{"formula": "MnCoCaGe₂", "sg": "I4̄m2, no. 119", "case": "+1% (001) biaxial strain", "xc": "DFT-r2SCAN", "atomic volume [Å3/atom]": 18}